SnSi$_4$Ge$_5$ (R3m, no. 160), -2% (11$\bar{2}$0) biaxial strain by GFN1-xTB (tight binding) (remark: doubtful: the k-mesh, or the interpolation on it, may be too coarse) => DOS within ~0.2 eV of E$_F$ 0.070 states/eV per atom
RuPt2 (P-3m1) by TPSS => DOS within ~0.2 eV of E$_F$ 1.320 states/eV per atom, mean carrier speed at the Fermi energy 4.061 10⁵ m/s
D022 TaAl$_3$ by BLYP => DOS within ~0.2 eV of E$_F$ 0.160 states/eV per atom, mean carrier speed at the Fermi energy 3.293 10⁵ m/s
PtAgCu (Imm2, no. 44), pressure: 3 GPa by rSCAN => DOS within ~0.2 eV of E$_F$ 0.347 states/eV per atom, mean carrier speed at the Fermi energy 7.632 10⁵ m/s
HgSnSeTe (P4/mmm) by DFT-PBEsol => DOS within ~0.2 eV of E$_F$ 0.375 states/eV per atom, mean carrier speed at the Fermi energy 6.540 10⁵ m/s
TaWMo$_2$N$_4$ (P3m1, no. 156) by DFT-PBEsol => DOS within ~0.2 eV of E$_F$ 0.343 states/eV per atom
Ni$_2$GeSi (Pmc2$_1$, no. 26), uniaxially strained by +3% along [100], zero transverse strain by DFT-PBEsol => DOS within ~0.2 eV of E$_F$ 0.274 states/eV per atom, strain energy per atom 7.484 meV/atom, applied uniaxial stress (σ > 0 for tension) 6.288 GPa
hcp Pd (P6$_3$/mmc, no. 194) by DFT-PBE => DOS within ~0.2 eV of E$_F$ 2.414 states/eV per atom, mean carrier speed at the Fermi energy 2.364 10⁵ m/s
Sn2Ga2S5 (P-3m1) by DFT (LDA) => DOS within ~0.2 eV of E$_F$ 0.186 states/eV per atom, elastic constant C$_{11}$ -26.06 GPa, elastic constant C$_{12}$ 162.1 GPa, elastic constant C$_{13}$ 32.17 GPa, elastic constant C$_{33}$ 65.08 GPa, elastic constant C$_{44}$ -2.64 GPa
AgPt$_3$Au$_2$ (C2, no. 5), +1.6% (001) biaxial strain by DFT-r2SCAN => DOS within ~0.2 eV of E$_F$ 0.622 states/eV per atom, strain energy per atom 5.759 meV/atom, mean biaxial stress (tension positive) 3.522 GPa
NiCdIn$_8$ (C222, no. 21) by DFT-PBE => DOS within ~0.2 eV of E$_F$ 0.434 states/eV per atom
fcc Ni by DFT-PBEsol => DOS within ~0.2 eV of E$_F$ 1.658 states/eV per atom, mean carrier speed at the Fermi energy 2.850 10⁵ m/s, spin polarisation in the vicinity of the Fermi level -79.51 %, G$_{VRH}$ 107.2 GPa, aggregate Young's modulus Y (VRH) 278.0 GPa, elastic constant C$_{11}$ 317.1 GPa [experimental value: shear modulus 76 GPa (typical value), Young's modulus 215 GPa (fcc), C11 250 GPa (rounded values)]